{"formula": "[Fe(C₅H₇O₂)(H₂O)₄]⁺ cation in water", "case": "octahedral, quintet, ligand bound by 2 carbonyl O; ligand, in any protonation state: acetylacetonate", "xc": "ωB97M-V/SMD//B3LYP-D4 with no outer waters", "Wiberg bond order from Fe to the ligand's carbonyl O": 0.23, "Wiberg index of the iron–water bond": 0.14}